Computed values

NaGeSbO5 in C2/c, Ga substituting for Ge, 1 in 6 by GGA-PBEsol → ΔE_sub 1.93 eV
Co6ZrSi4 in P-6m2, neutral V_Si (6-fold site), supercell size: 33 atoms, reference: pure elements by DFT-LDA (remark: doubtful: it includes the strain energy of another functional's geometry) → defect formation enthalpy ΔHf 4.48 eV
Nb2Cr3C2 in C2/m by HSE → calculated band gap 0.00 eV
SnSi2GeSe8 in C2 by HSE → cell volume per atom 28.8 Å³/atom
Y2PdGa7 in P-4m2, Cd_Ga (site 2 of 5), site fraction 1/28 by r2SCAN+rVV10+SOC (remark: doubtful: it includes the strain energy of another functional's geometry) → ΔE_sub 0.05 eV
Pt3Al in I4/mcm by LAK → density of states within about 0.4 eV of the Fermi energy 0.476 states/eV per atom
MnAuCuAl in F-43m, (110) surface, film 8.6 angstroms in thickness by DFT-LDA → density of states within about 0.2 eV of the Fermi energy 0.506 states/eV per atom, maximum spin magnetic moment on a single atom 3.975 μ_B
BeCdHgTe3 in Cm, neutral V_Be, supercell size: 36 atoms, reference: pure elements by HSE (remark: doubtful: it includes the strain energy of another functional's geometry) → defect formation enthalpy ΔHf 2.50 eV
CdHgS2 in P4/mmm by GGA-PBEsol → optical reflectivity at a wavelength of 589 nm 33.13 %, optical constant n at 589 nm 3.660, imaginary refractive index (589 nm) 0.422, optical constant n at 193 nm 1.232, imaginary refractive index (193 nm) 1.758
TlHSnF6 in P1 by GGA-PBEsol → unit cell dimension a 4.849 Å, unit-cell parameter b 5.475 Å, lattice constant c 5.901 Å
YAu in Cmcm, (100) surface, film 5.5 angstroms in thickness by r²SCAN → WF 3.41 eV
HfPt7 in I4/mmm, (100) surface, 3.9 Å film by HSE → density of states within about 0.2 eV of the Fermi energy 0.604 states/eV per atom
ScCr6Ge6 in P6/mmm, (10-11) surface, film 11.5 angstroms in thickness by GGA-PBEsol (remark: doubtful: the cells may be in different spin or electronic states, so their differences needn't come from the stated change) → density of states within about 0.2 eV of the Fermi energy 0.808 states/eV per atom
Ni2Al in Pnma by HSE → formation energy from the elements -0.52 eV/atom
La5B2N4O2 in P-1, F_O, site fraction 1/4 by SevenNet-0 (machine-learned potential) → ΔE_sub 0.25 eV
Mg2CdHg4Te7 in Cm, neutral Hg vacancy (site 1 of 4), 42-atom cell by HSE (remark: doubtful) → calculated widest DOS gap near the Fermi level EF 0.691 eV